Calculated properties

Q: What does HSE06 give for the (11-20) surface of TlAsTe2 [R3m] (4.2 Å film)?
A: The ionization potential is 5.25 eV.

Task: estimate the r2SCAN result for the (010) surface of In2AlBSb4 [Cm] (6.4 Å film).
Answer: work function 4.87 eV